Computed values

Crystal	Space group	Case	Theory	Remark	Energy difference ΔE with respect to the C2/m arrangement having 100% dissimilar-atom pairs [meV/atom]
Rb4CuAgP2	#8	-	revPBE0	doubtful: it includes the strain energy of another functional's geometry	1.114
RhCuF6	#12	C2/m ordered phase, 33% dissimilar pairs	r2SCAN	doubtful: it includes the strain energy of another functional's geometry	21.36
Mg3Pb3Cu4In4	#8	Cm ordered phase, 88% dissimilar pairs	optPBE-vdW	doubtful: it includes the strain energy of another functional's geometry	-1.111